Simulation summary

According to PBEsol, Heusler TiFe2Sn (Fm-3m) (-2.4% biaxial strain in the (001) plane) has a density of states within about 0.2 eV of the Fermi level of 0.286 states/eV per atom, a mean Fermi velocity of 1.680 10⁵ m/s, an energy relative to the unstrained cell of 20.68 meV/atom and a mean in-plane stress, positive in tension of -9.975 GPa.
According to PBEsol, B2 TiRu has a bulk modulus of 235 GPa.